Calculated properties

Ti2NiSi2 [P4/mbm] / DFT-HSE06 / computed band gap: 0.00 eV
NbTaInC [P-3m1], using the NbVInC cell parameters / r²SCAN+SOC / computed band gap: 0.00 eV
PbHgS2 [P3m1], at 2 gigapascals / DFT (LDA) / computed band gap: 0.69 eV
C24H12Cl4N4O2S8 [P-1] / vdW-DF / computed band gap: 0.00 eV
PtNi2In4 [R-3m], +1.5% axial strain in the [0001] direction / DFT-r2SCAN / computed band gap: 0.00 eV
NaBeAs [P6_3/mmc], (10-10)-plane biaxial strain: +1% / HSE12s / computed band gap: 1.93 eV
W2Re2S5Te3 [P3m1], (0001)-plane biaxial strain: -1% / HSE06+D3(BJ) / computed band gap: 0.00 eV
TiGa7 [Fm-3m], (001)-plane biaxial strain: -0.5% / HSEsol / computed band gap: 0.00 eV
MoVS2Se2 [P-6m2] / DFT-r2SCAN / computed band gap: 0.00 eV
Mg2Ti4CN [P-3m1], -3% axial strain in the [0001] direction / DFT-PBEsol / computed band gap: 0.00 eV
ZrV2NiSi2 [R-3m] / DFT-PBEsol / computed band gap: 0.00 eV
Ti5Ir [P4/mmm] / vdW-DF3-opt2 / computed band gap: 0.00 eV
Ni3In2Te2 [C2/m] / WC / computed band gap: 0.00 eV
Ni12AlSi3 [P4/mmm], +3% axial strain in the [001] direction / DFT-HSE06 / computed band gap: 0.00 eV
WHf3O8 [Immm] / DFT-r2SCAN / computed band gap: 0.00 eV
NiCu5 [Cmmm], at 10 gigapascals / DFT-r2SCAN / computed band gap: 0.00 eV